{"compound": "Al7P2As3Sb2", "space_group": "R3m, no. 160", "method": "DFT-PBEsol", "volume [Å³/atom]": 23.8}